Within DFT-HSE06, an O vacancy holding one H (charge 0; as H on metal; the missing O was bonded to 2 In and 1 Zn; nearest metals Zn at 1.9 Å, In at 2.2 Å, In at 2.2 Å, In at 3.2 Å and Zn at 3.2 Å) in underdense amorphous InGaZnO4 of density 5.53 g/cm³ (remark: not checked against measurements; a learned potential made the glass; it may ionize in a larger cell) is found to have an energy with respect to the mean of the two adjacent charge states (positive means this state is never stable) of 0.07 eV. Within DFT-HSE06, an O vacancy holding two H (charge +1; as two H on metals; the missing O was bonded to 4 Zn; nearest metals Zn at 1.8 Å, Zn at 2.1 Å, Zn at 2.5 Å, Zn at 2.8 Å and Ga at 3.4 Å) in amorphous 1:3:6 indium-gallium-zinc oxide (remark: not checked against measurements; a learned potential made the glass; the structure isn't a minimum in HSE06) is found to have an energy with respect to the mean of the two adjacent charge states (positive means this state is never stable) of 2.48 eV.